orthorhombic nickel monogermanide by GGA-PBEsol -> mean density of states in a window of roughly ±0.2 eV centred on EF 0.304 states/eV per atom
SrTiO3 (strontium titanium trioxide) [P4/mmm], +1% biaxial strain in the (001) plane by GGA-PBE -> lattice parameter a 3.981 angstrom, unit-cell edge length c 3.917 angstrom